First-principles data

formula, symmetry, system, functional, remark, result
TiSiO4, I-4, +0.5% biaxial strain in the (110) plane, PET-OMat-S (machine-learned potential), -, strain energy 0.281 meV per atom; direction-averaged in-plane stress σip (positive for tension) 0.431 GPa
CdHgSSe, R3m, (0001) in-plane biaxial strain of -1.5%, Stillinger-Weber (force field), -, strain energy 4.371 meV per atom; direction-averaged in-plane stress σip (positive for tension) -1.799 GPa
zinc-blende CdTe, F-43m, -4.5% uniaxial strain along [111], WC, -, strain energy 11.02 meV per atom; σ_uniaxial (tensile > 0) -2.219 GPa
cubic STO, Pm3̄m, (110) in-plane biaxial strain of +0.8%, rigid-ion Morse (force field), -, strain energy 1.675 meV per atom; direction-averaged in-plane stress σip (positive for tension) 2.746 GPa
Cd₄SSeTe₂, R3m, "+4.5% biaxial strain in (0001), no Poisson relaxation", DFT (PBE), -, strain energy 31.78 meV per atom; direction-averaged in-plane stress σip (positive for tension) 3.387 GPa
CoCu, P-6m2, "+2% uniaxial strain along [11-20], other dimensions held", CHGNet 0.3.0 (machine-learned potential), -, strain energy 2.172 meV per atom; σ_uniaxial (tensile > 0) 3.496 GPa
zinc metastannate (ZnSnO₃), C2/m, "uniaxially strained by +3.6% along [010], zero transverse strain", DFT (PBEsol), -, strain energy 13.39 meV per atom; σ_uniaxial (tensile > 0) 9.467 GPa
In₅PAs₄, Cm, "-4.5% biaxial strain in (001), no Poisson relaxation", PET-OMat-S (machine-learned potential), -, strain energy 47.64 meV per atom; direction-averaged in-plane stress σip (positive for tension) -6.432 GPa
NbTi₃O₈, P2/m, [010]–[001] shear strain: +1.5%, PET-OMAD-S (machine-learned potential), -, strain energy 0.780 meV per atom; stress in shear 1.574 GPa
antiperovskite Fe₃NiN, -, "uniaxially strained by +1.5% along [110], zero transverse strain", BLYP, doubtful: it includes the strain energy of another functional's geometry, strain energy -14.87 meV per atom
In₆P₅As, C222, (001) in-plane biaxial strain of +1%, DFT (PBEsol), -, strain energy 1.266 meV per atom; direction-averaged in-plane stress σip (positive for tension) 0.845 GPa
Nb₃AsP₂, C2, (001) in-plane biaxial strain of +0.8%, PET-OMAD-S (machine-learned potential), -, strain energy 2.361 meV per atom; direction-averaged in-plane stress σip (positive for tension) 2.883 GPa
vacancy-ordered double perovskite Cs2SnCl6, Fm-3m, +2.4% uniaxial strain along [001], DFT (PBEsol), -, strain energy 0.544 meV per atom; σ_uniaxial (tensile > 0) 0.302 GPa
TiF₂Br₂, Cmmm, "+1.6% biaxial strain in (010), no Poisson relaxation", MACE-MPA-0+D3(BJ) (machine-learned potential), -, strain energy 5.424 meV per atom; direction-averaged in-plane stress σip (positive for tension) 2.085 GPa
MgSnSi₂O₇, C2, [001]–[010] shear strain: +1.12%, rigid-ion Morse (force field), -, strain energy 0.339 meV per atom; stress in shear 0.976 GPa
rock-salt tin(II) telluride, -, (001) in-plane biaxial strain of +2%, LAK, -, strain energy 9.063 meV per atom; direction-averaged in-plane stress σip (positive for tension) 1.810 GPa
magnesium arsenide (Mg₃As₂), Pn3̄m, (001) in-plane biaxial strain of +1.6%, r2SCAN meta-GGA, -, strain energy 4.190 meV per atom; direction-averaged in-plane stress σip (positive for tension) 1.754 GPa
Fe₂NiB₃, Cmcm, (001) in-plane biaxial strain of -4.5%, r2SCAN meta-GGA, doubtful: it includes the strain energy of another functional's geometry, strain energy 58.16 meV per atom
Ga₃AlP₃As, R3m, (0001) in-plane biaxial strain of +2%, DFT (PBEsol), -, strain energy 8.887 meV per atom; direction-averaged in-plane stress σip (positive for tension) 3.407 GPa
CaHfTa₂O₈, P2, -2.4% strain applied along the [001] axis, PET-OMAD-S (machine-learned potential), -, strain energy 4.217 meV per atom; σ_uniaxial (tensile > 0) -4.555 GPa
Ge₂BiSb₃Te₈, -, "2D sheet, strained +1.5% along both in-plane axes", MACE-MPA-0 (machine-learned potential), -, strain energy 2.683 meV per atom; avg. in-plane σ2D (tension > 0) 1.208 N/m
HgIn₂As₂Br₂, C2, [001]–[010] shear strain: +3.38%, DFT (PBE), -, strain energy 0.971 meV per atom; stress in shear 0.265 GPa
Cu₃AsS₄, Pmn2₁, (001) in-plane biaxial strain of +1.6%, DFT (PBE), -, strain energy 4.088 meV per atom; direction-averaged in-plane stress σip (positive for tension) 2.251 GPa
Mg₃ZnO₄, Cmmm, +1% strain applied along the [100] axis, rigid-ion Morse (force field), -, strain energy 0.754 meV per atom; σ_uniaxial (tensile > 0) 2.545 GPa